First-principles data

iron(II) aluminate in Fd-3m, Bi_Fe, 1 of 4 replaced by PBE+U (remark: doubtful) -> density of states within about 0.4 eV of the Fermi level 0.166 states/eV per atom, spin polarisation near the Fermi level -44.32 %
technetium dioxide in P21/c by DFT (PBEsol) -> density of states within about 0.4 eV of the Fermi level 0.512 states/eV per atom
Mo2CoPtSi8 in P2/m by r2SCAN meta-GGA -> density of states within about 0.4 eV of the Fermi level 0.287 states/eV per atom
Nb2Se3Te in P3m1, neutral Te_Se (site 2 of 3), biaxially strained by +1% in the (0001) plane, cell of 24 atoms by optB88-vdW -> density of states within about 0.4 eV of the Fermi level 0.682 states/eV per atom